Computed values

[RPBE//rev-vdW-DF2] Rh(C2H4)2Cp adsorbed on Rh(211) (remark: the same calculation in rev-vdW-DF2 missed its lab check; some starts fell apart, so it may be short-lived): formation energy (against Rh(C2H4)2Cp(g)) = -0.26 eV, formation energy (against Rh(s), CH4(g) and H2(g)) = 11.09 eV
[LAK on r²SCAN geometries] heavily In-doped Si₃Ge (P-4m2) with 1.04% substitution on the Si sublattice (3.8×10²⁰ cm⁻³), ordered alloy, periodic array of neutral dopants, site beside 2 Si and 2 Ge, at the undoped r2SCAN lattice, site symmetry mm2, no spin-orbit coupling (remark: the same calculation in HSE06 missed its lab check; another form is close in energy, and other methods may prefer it; the mass is rough, as the band is strongly mixed): optical effective mass of the holes = 0.385 m_e, unscreened plasma energy = 1.16 eV
[HSE06] O₂ interstitial in amorphous Ga-Zn oxide with a cation ratio of Ga:Zn = 1:5, at the edge of a void, settling at charge 0 as a triplet O₂ molecule attached by a 2.49 Å O–Zn bond, the remaining O having zero metal coordination (remark: a learned potential made the glass; not checked against measurements, and a related check on crystals missed; one site in one model): effective correlation energy U = 0.08 eV
[r2SCAN] amorphous In-Ga oxide (In:Ga = 1:2), Ga atom (bonded to 4 O; to 5 O without the defect; 3.27 Å from the defect) at an O vacancy holding two H (charge 0; as two H on metals; the missing O was bonded to 1 In and 2 Ga; nearest metals Ga at 1.9 Å, In at 2.4 Å, In at 3.1 Å, Ga at 3.3 Å and Ga at 3.4 Å) (remark: such values missed their lab check; a learned potential made the glass; includes a lasting rearrangement of the glass): quadrupole coupling C_Q of ⁷¹Ga = 14.3 MHz, field-gradient asymmetry η = 0.84
[r²SCAN+rVV10] SiI4 adsorbed on α-quartz SiO2(0001) with 9.7 geminal silanols per nm², coverage 0.70 per nm², intact: deformation energy of the surface = 0.01 eV, deformation energy of the adsorbate = 0.01 eV, interaction energy of the deformed adsorbate and surface = -0.58 eV, nonlocal dispersion term of the adsorption energy = -0.40 eV, zero-point energy change on adsorption = 0.01 eV, highest harmonic wavenumber of the adsorbate = 400 cm-1
[HSE06 on r²SCAN geometries] amorphous InGaZnO₄ (a-InGaZnO₄), O atom (bonded to 4 In; 2.43 Å from the defect) at an O vacancy (charge +2; the missing O was bonded to 3 In and 1 Zn; nearest metals In at 2.1 Å, Zn at 2.2 Å, In at 2.4 Å, In at 2.9 Å and Ga at 3.0 Å) (remark: such values missed their lab check; a learned potential made the glass): quadrupole coupling C_Q of ¹⁷O = -2.59 MHz
[r2SCAN] Ga-Zn-O in the amorphous phase (Ga:Zn at. ratio 1:2), Ga atom (neighbours O at 1.84, 1.85, 1.88 and 1.95 Å; nearest metal Zn at 2.81 Å; 2.1 Å from the defect) at an O vacancy holding one H (charge 0; as H on metal; the missing O was bonded to 3 Ga; nearest metals Ga at 1.7 Å, Ga at 1.9 Å, Ga at 2.1 Å, Zn at 2.6 Å and Zn at 3.4 Å) (remark: a learned potential made the glass; it may ionize in a larger cell; this form is never the stable one in HSE06): net s spin on the atom (in its PAW sphere) = 0.010 electrons, net p spin on the atom (in its PAW sphere) = 0.015 electrons, net d spin on the atom (in its PAW sphere) = 0.009 electrons
[r²SCAN+rVV10] MgO/BeO superlattice (rock salt, (001) orientation), 5/1 stacking of cation planes, fully relaxed cell, P21 symmetry, pseudocubic setting a ≤ b (remark: not checked against measurements; functionals give different space groups): lattice constant a = 4.194 Å, lattice constant b = 4.202 Å, lattice constant c = 4.095 Å, volume per formula unit = 18.04 Å³, largest deviation of a cell angle from 90° = 0.7 degrees